When Cd2Si2AsP3 [C2, #5] is calculated with DFT (r2SCAN), the dν/dP of the highest-wavenumber mode is 8.9 cm-1/GPa, the mode Grüneisen parameter of the highest-frequency phonon is 1.49, the minimum mode Grüneisen parameter for frequencies at or above 50 cm-1 is -1.3 and the bulk modulus B is 79 GPa.

We ran DFT (r2SCAN) on Ti3Se4 [C2/m, #12] and found that its dν/dP of the highest-wavenumber mode is 3.5 cm-1/GPa, its mode Grüneisen parameter of the highest-frequency phonon is 0.79, its minimum mode Grüneisen parameter for frequencies at or above 50 cm-1 is -0.1 and its bulk modulus B is 68 GPa.

We ran DFT (r2SCAN) on TlHo [Pm-3m, #221] and found that its dν/dP of the highest-wavenumber mode is 2.9 cm-1/GPa, its mode Grüneisen parameter of the highest-frequency phonon is 2.20, its minimum mode Grüneisen parameter for frequencies at or above 50 cm-1 is 2.2 and its bulk modulus B is 64 GPa.

We ran DFT (r2SCAN) on InBa2 [Pnma, #62] and found that its dν/dP of the highest-wavenumber mode is 6.8 cm-1/GPa, its mode Grüneisen parameter of the highest-frequency phonon is 0.90, its minimum mode Grüneisen parameter for frequencies at or above 50 cm-1 is -0.4 and its bulk modulus B is 13 GPa.

When tetragonal CoLa2O4 [I4/mmm, #139] is calculated with r²SCAN+U, the dν/dP of the highest-wavenumber mode is 8.4 cm-1/GPa, the mode Grüneisen parameter of the highest-frequency phonon is 1.92, the minimum mode Grüneisen parameter for frequencies at or above 50 cm-1 is 0.73 and the bulk modulus B is 154 GPa.

We ran DFT (r2SCAN) on Ta3GdO9 [P2_1/m, #11] and found that its dν/dP of the highest-wavenumber mode is 2.2 cm-1/GPa, its mode Grüneisen parameter of the highest-frequency phonon is 0.34, its minimum mode Grüneisen parameter for frequencies at or above 50 cm-1 is 0.0 and its bulk modulus B is 147 GPa.

When Ti8ON7 [Fm-3m] is calculated with DFT (r2SCAN), the dν/dP of the highest-wavenumber mode is 2.9 cm-1/GPa, the mode Grüneisen parameter of the highest-frequency phonon is 1.21, the minimum mode Grüneisen parameter for frequencies at or above 50 cm-1 is 0.98 and the bulk modulus B is 283 GPa.

We ran DFT (r2SCAN) on zincblende aluminum phosphide and found that its dν/dP of the highest-wavenumber mode is 5.9 cm-1/GPa, its mode Grüneisen parameter of the highest-frequency phonon is 1.22, its minimum mode Grüneisen parameter for frequencies at or above 50 cm-1 is 1.22 and its bulk modulus B is 90 GPa. In experiments on it, the bulk modulus is 95 GPa.